hexagonal Hf2Co3Si (space group P63/mmc) was studied in PBEsol (remark: without LO-TO splitting), where its highest Γ-point phonon frequency equals 410 1/cm. Within AM05, rhombohedral Ti3NiS6 (space group R-3) (+1.5% uniaxial strain parallel to [1-100]) is found to have a density of states N(E) averaged over approximately E_F ± 0.2 eV of 0.363 states/eV per atom.